{"compound": "cubic NaLi3Cl4", "space_group": "P-43m, #215", "method": "DFT (PBE)", "ΔEf [eV/atom]": -1.84}
{"compound": "SrCrF4", "space_group": "I4/mcm", "method": "HSE06 hybrid DFT", "ΔEf [eV/atom]": -3.46}
{"compound": "Li6OI4", "space_group": "Im-3m", "method": "r2SCAN+rVV10", "ΔEf [eV/atom]": -1.45}
{"compound": "monoclinic NaNi3O6", "space_group": "C2/m, #12", "method": "r2SCAN+U", "ΔEf [eV/atom]": -0.95}
{"compound": "Ti2MoZn", "space_group": "Fm-3m", "method": "DFT (PBEsol)", "ΔEf [eV/atom]": -0.16}
{"compound": "monoclinic SbAs2Te3I3", "space_group": "C2/m, #12", "method": "r2SCAN+rVV10", "ΔEf [eV/atom]": -0.17}
{"compound": "Na2CuFeO4", "space_group": "P2/m", "method": "r2SCAN+U", "ΔEf [eV/atom]": -1.48}
{"compound": "tetragonal RbMg4Sb3", "space_group": "P4/mmm, #123", "method": "r2SCAN meta-GGA", "ΔEf [eV/atom]": -0.62}
{"compound": "orthorhombic CaNiRh", "space_group": "Imma, #74", "method": "r2SCAN meta-GGA", "ΔEf [eV/atom]": -0.33}
{"compound": "orthorhombic LuNiGa", "space_group": "Pnma, #62", "method": "r2SCAN meta-GGA", "ΔEf [eV/atom]": -0.67}
{"compound": "SrCo2H6", "space_group": "P4/mmm", "method": "r2SCAN meta-GGA", "ΔEf [eV/atom]": -0.09}
{"compound": "monoclinic tungsten trioxide", "space_group": "P21/c, #14", "method": "r2SCAN+D4", "ΔEf [eV/atom]": -2.34, "lab value": "WO3 (yellow, P21/c): formation enthalpy = -840 kJ/mol (298 K)"}
{"compound": "hexagonal Co3InSn2", "space_group": "P6/mmm, #191", "method": "r2SCAN meta-GGA", "ΔEf [eV/atom]": 0.06}
{"compound": "cubic CrRh6SnC", "space_group": "F-43m, #216", "method": "DFT (PBE)", "ΔEf [eV/atom]": -0.12}
{"compound": "hexagonal potassium hexachloroniobate(V)", "space_group": "P-6c2, #188", "method": "r2SCAN+rVV10", "ΔEf [eV/atom]": -1.75}
{"compound": "tetragonal Nb3PdH3", "space_group": "P4/mmm, #123", "method": "r2SCAN meta-GGA", "ΔEf [eV/atom]": -0.26}
{"compound": "CsLuCdTe3", "space_group": "Cmcm", "method": "DFT (PBE)", "ΔEf [eV/atom]": -1.05}
{"compound": "orthorhombic Na2Ag2Ge", "space_group": "Fdd2, #43", "method": "r2SCAN meta-GGA", "ΔEf [eV/atom]": -0.10}
{"compound": "rhombohedral MoCrAt6", "space_group": "R3, #146", "method": "r2SCAN+rVV10", "ΔEf [eV/atom]": -0.26}
{"compound": "cubic Rb2FeCl6", "space_group": "Fm-3m, #225", "method": "r2SCAN+U", "ΔEf [eV/atom]": -1.48}
{"compound": "rhombohedral Sr2CaBr6", "space_group": "R-3, #148", "method": "r2SCAN+rVV10", "ΔEf [eV/atom]": -2.34}
{"compound": "rhombohedral Fr3InCl6", "space_group": "R-3c, #167", "method": "r2SCAN+rVV10", "ΔEf [eV/atom]": -2.00}
{"compound": "tetragonal Cs2CaCrF6", "space_group": "I4/mmm, #139", "method": "r2SCAN+U", "ΔEf [eV/atom]": -3.31}
{"compound": "monoclinic NaLaFeNbO6", "space_group": "P21, #4", "method": "r2SCAN+U", "ΔEf [eV/atom]": -2.84}
{"compound": "monoclinic LiAg3Bi2O6", "space_group": "C2, #5", "method": "r2SCAN meta-GGA", "ΔEf [eV/atom]": -0.88}
{"compound": "Hf2NbCo4RhB2", "space_group": "P4/mbm", "method": "r2SCAN meta-GGA", "ΔEf [eV/atom]": -0.46}
{"compound": "AgMnPdF5", "space_group": "Pm", "method": "r2SCAN+U", "ΔEf [eV/atom]": -1.87}
{"compound": "monoclinic SrH3BO4", "space_group": "Cc, #9", "method": "r2SCAN+rVV10", "ΔEf [eV/atom]": -2.05}
{"compound": "Co2CrBr6", "space_group": "Pnn2", "method": "r2SCAN+U+rVV10", "ΔEf [eV/atom]": -0.72}
{"compound": "rhombohedral Eu6TeO12", "space_group": "R-3, #148", "method": "r2SCAN meta-GGA", "ΔEf [eV/atom]": -2.84}
{"compound": "D024 HfPt3", "space_group": "P63/mmc, #194", "method": "DFT (PBE)", "ΔEf [eV/atom]": -1.07, "lab value": "formation enthalpy = -1.33 eV/atom (298 K)"}
{"compound": "orthorhombic CsFeRuAs2", "space_group": "Pmma, #51", "method": "r2SCAN meta-GGA", "ΔEf [eV/atom]": -0.45}